Crystal & Symmetry & Case & Functional & Result \\
\hline
ordered Ba$_{0.5}$Sr$_{0.5}$MgCoGa$_{2}$ & P4/mmm, #123 & - & HISS & calculated band-gap energy 0.00 eV \\
NaPrTiO4 & P4/nmm & (100) surface, 3.7 Å film & PBEsol & highest spin magnetic moment among all atomic sites 1.783 μ_B \\